Calculated properties

Si3Ge5O16 in P1 | DFT-PBEsol | excess enthalpy over a mechanical mixture of C2/c SiO2 and C2/c GeO2: 10.91 meV/atom
SiGe3O8 in Cc | SevenNet-l3i5+D3(BJ) (machine-learned potential) | excess enthalpy over a mechanical mixture of C2/c SiO2 and C2/c GeO2: 8.578 meV/atom